Calculated properties

BEEF-vdW gives theta-TaN a near-Fermi-level density of states (DOS, window half-width ≈ 0.4 eV) of 0.051 states/eV per atom.
r2SCAN meta-GGA predicts that MgLa$_2$Sn$_9$ intermetallic [P4/mmm, #123] has a near-Fermi-level density of states (DOS, window half-width ≈ 0.4 eV) of 0.468 states/eV per atom.
GGA-PBEsol gives C substituting for N (next to 4 Ga) in Ga3AlN2P2 [R3m] (12.5% C) a near-Fermi-level density of states (DOS, window half-width ≈ 0.4 eV) of 0.106 states/eV per atom.
GGA-PBEsol predicts that vanadium palladium arsenide (V$_2$Pd$_8$As) [P$\bar{1}$, #2] has a near-Fermi-level density of states (DOS, window half-width ≈ 0.4 eV) of 0.755 states/eV per atom.
WC gives Hf3Ge2 [P4/mbm] a near-Fermi-level density of states (DOS, window half-width ≈ 0.4 eV) of 0.667 states/eV per atom.
HSE06 hybrid DFT predicts that the Os$_\text{Fe}$ defect in iron aluminum silicide (FeAl$_3$Si$_2$) [Pbcn, #60] (1 in 4) has a near-Fermi-level density of states (DOS, window half-width ≈ 0.4 eV) of 0.207 states/eV per atom.
r2SCAN meta-GGA predicts that the P$_\text{C}$ defect (next to 1 Si, 2 Ti and 1 W) in Ti$_2$WSiC$_4$ [Pm, #6] (1 in 16) has a near-Fermi-level density of states (DOS, window half-width ≈ 0.4 eV) of 0.328 states/eV per atom.
rev-vdW-DF2 gives SrMgAlSn$_2$ intermetallic [I$\bar{4}$m2, #119] a near-Fermi-level density of states (DOS, window half-width ≈ 0.4 eV) of 0.373 states/eV per atom.
HSE06 hybrid DFT predicts that F substituting for O (3-fold site) in EuTaO4 [C2/c] (1 in 16) has a near-Fermi-level density of states (DOS, window half-width ≈ 0.4 eV) of 0.214 states/eV per atom, a spin polarisation in the vicinity of the Fermi level of 100 %, a net magnetic moment of the simulation cell (spin only) of 25 μB and a largest atomic spin magnetic moment of 6.341 μB.
HSE06 hybrid DFT predicts that the Ti$_\text{Hf}$ defect in hafnium tantalum niobium germanide (Hf$_2$TaNbGe$_2$) [Immm, #71] (1 in 10) has a near-Fermi-level density of states (DOS, window half-width ≈ 0.4 eV) of 0.357 states/eV per atom.
r2SCAN meta-GGA predicts that Nb substituting for Hf in Hf3Pd4 [R-3] (1 in 12) has a near-Fermi-level density of states (DOS, window half-width ≈ 0.4 eV) of 0.622 states/eV per atom.
GGA-PBEsol predicts that cobalt palladium antimonide (CoPdSb$_2$) [P$\bar{3}$m1, #164] has a near-Fermi-level density of states (DOS, window half-width ≈ 0.4 eV) of 0.609 states/eV per atom.
HISS predicts that the As$_\text{Ge}$ defect (site 7 of 7) in Ni$_3$Pt$_5$Ge$_7$Si [Pm, #6] (1 in 21) has a near-Fermi-level density of states (DOS, window half-width ≈ 0.4 eV) of 0.214 states/eV per atom.
r2SCAN+rVV10 gives Ru2IrNiAl4 [R-3m, No. 166] a near-Fermi-level density of states (DOS, window half-width ≈ 0.4 eV) of 0.184 states/eV per atom.
GGA-PBEsol predicts that a neutral Mg vacancy (next to 12 Co and 4 Mg) in Mg3HfCo8 [P3m1] (36-atom cell) has a near-Fermi-level density of states (DOS, window half-width ≈ 0.4 eV) of 1.163 states/eV per atom, a spin polarisation in the vicinity of the Fermi level of -44.58 % and a largest atomic spin magnetic moment of 1.380 μB.
optPBE-vdW predicts that U2N2ICl [P4mm] (remark: doubtful) has a near-Fermi-level density of states (DOS, window half-width ≈ 0.4 eV) of 1.320 states/eV per atom and a spin polarisation in the vicinity of the Fermi level of 95.42 %.
r2SCAN meta-GGA gives a neutral Mg-on-Y antisite in MgY2AlN [P4/mmm] (40-atom cell) a near-Fermi-level density of states (DOS, window half-width ≈ 0.4 eV) of 0.211 states/eV per atom.
r2SCAN meta-GGA predicts that the Ni$_\text{Co}$ defect in cobalt aluminum silicide (Co$_2$AlSi$_2$) [P$\bar{3}$m1, #164] (1 in 18) has a near-Fermi-level density of states (DOS, window half-width ≈ 0.4 eV) of 0.292 states/eV per atom.
r2SCAN+SOC gives YPt9Ga2 [P4/mmm] a near-Fermi-level density of states (DOS, window half-width ≈ 0.4 eV) of 0.557 states/eV per atom.
DFT-LDA predicts that tetragonal Rh$_2$NiO$_4$ has a near-Fermi-level density of states (DOS, window half-width ≈ 0.4 eV) of 0.701 states/eV per atom, a spin polarisation in the vicinity of the Fermi level of -52.04 % and a largest atomic spin magnetic moment of 1.229 μB.
r2SCAN meta-GGA gives Ba$_2$MgGa$_7$ intermetallic [P$\bar{4}$m2, #115] a near-Fermi-level density of states (DOS, window half-width ≈ 0.4 eV) of 0.278 states/eV per atom.
HSE06 hybrid DFT gives a neutral Cu-on-S antisite in CaCu3S3 [R-3] (28-atom cell) a near-Fermi-level density of states (DOS, window half-width ≈ 0.4 eV) of 0.412 states/eV per atom.
r2SCAN meta-GGA predicts that the Mg$_\text{Si}$ defect in hafnium silicide (Hf$_2$Si) [I4/mcm, #140] (1 in 8) has a near-Fermi-level density of states (DOS, window half-width ≈ 0.4 eV) of 0.515 states/eV per atom.
OFR2 predicts that the V$_\text{Sc}^{×}$ defect (15-fold site) in Sc$_5$Sn$_3$ intermetallic [P6$_3$/mcm, #193] (32-atom cell) has a near-Fermi-level density of states (DOS, window half-width ≈ 0.4 eV) of 0.790 states/eV per atom.
GGA-PBEsol gives the Ge$_\text{Au}$ defect in L12 Cu$_3$Au [Pm$\bar{3}$m, #221] (1 in 8) a near-Fermi-level density of states (DOS, window half-width ≈ 0.4 eV) of 0.301 states/eV per atom.
HSE06 hybrid DFT predicts that A15 Ta (remark: doubtful: the average over energy may be far from the value at the Fermi level itself, and can even change the other way) has a near-Fermi-level density of states (DOS, window half-width ≈ 0.4 eV) of 0.570 states/eV per atom.
HSE03 predicts that the Si$_\text{Sb}$ defect in zirconium vanadium antimonide (Zr$_6$VSb$_2$) [P31m, #157] (1 in 6) has a near-Fermi-level density of states (DOS, window half-width ≈ 0.4 eV) of 0.691 states/eV per atom.
BEEF-vdW gives Pt2Ag3 [R-3m] a near-Fermi-level density of states (DOS, window half-width ≈ 0.4 eV) of 0.403 states/eV per atom.
HSE06 hybrid DFT gives the Ag$_\text{Pd}$ defect in L12 Pd$_3$Ti [Pm$\bar{3}$m, #221] (1 in 24) (remark: doubtful) a near-Fermi-level density of states (DOS, window half-width ≈ 0.4 eV) of 0.726 states/eV per atom.
r2SCAN meta-GGA predicts that the S$_\text{O}$ defect (next to 4 Ca) in calcium ruthenium oxide (Ca$_2$Ru$_2$O$_7$) [I4$_1$/amd, #141] (1 in 28) has a near-Fermi-level density of states (DOS, window half-width ≈ 0.4 eV) of 0.554 states/eV per atom.
LAK predicts that the V$_\text{Al}^{×}$ defect in Sc$_3$In$_2$Al intermetallic [P4/mmm, #123] (24-atom cell) has a near-Fermi-level density of states (DOS, window half-width ≈ 0.4 eV) of 0.748 states/eV per atom.
GGA-PBEsol predicts that 312 MAX phase Hf$_3$C$_2$Sn has a near-Fermi-level density of states (DOS, window half-width ≈ 0.4 eV) of 0.242 states/eV per atom.